Simulation summary

| Crystal | Space group | System | Functional | Result |
|---|---|---|---|---|
| MoMgF6 | P-31c, trigonal | substitutional indium on the molybdenum site (In_Mo), on 1 of 6 sublattice sites | DFT-r2SCAN | net spin moment of the cell 9 μB; largest spin moment on one atom 1.208 μB |
| Ba2HgAsSb | P21/m | - | DFT-r2SCAN | energy of formation -1.04 eV per atom |